DFT results

Crystal	Space group	System	Method	Result
BaIr2Tl5	Immm	at 4.5 GPa	r²SCAN	unit-cell parameter a 4.318 Å; cell parameter along the b axis 7.939 Å; c 11.41 Å; mass density 13.11 g cm⁻³; mean distance to the closest neighbouring atom 2.780 Å; shortest center-to-vertex distance in the Ir coordination polyhedron 2.615 Å
Hf3C2N	P-3m1	-	PBEsol	unit-cell parameter a 3.234 Å; c 7.914 Å; mass density 13.29 g cm⁻³; mean distance to the closest neighbouring atom 2.267 Å